Simulation summary

Formula  System  Method  Remark  Energy of the final state with respect to the neutral site plus free HCl [eV]
a regular Si-Si bond near the interface of SiO2 on Si(001)  0.2 Å into the amorphous SiO2 from interface 2, total charge 0, reaction: Si-Si + HCl → Si-Cl + H-Si  HISS  one path at one site in one model; an end point may not be fully relaxed; the path dips below its end; not checked against measurements  2.22